atomic Cl adsorbed on Ni-terminated δ-Ni2Si(100) (axes b < a < c) precovered with 7.6 CH3 per nm², surface cell area 1.05 nm² by rev-vdW-DF2 (remark: the layer rearranges into a higher form than its reference, and a lower one may exist; the search may have missed a lower arrangement of the layer) → smallest bond length between Cl of the adsorbate and Ni of the surface 2.16 Å